We ran r²SCAN+rVV10 on the (100) surface plane of lithium gold selenide (LiAuSe2) (C2/m, monoclinic) and found that its surface energy is 0.34 J/m².
We ran r²SCAN on the (411) surface plane of Pt-In compound Pt8In (I4/mmm, tetragonal) and found that its surface energy is 1.71 J/m².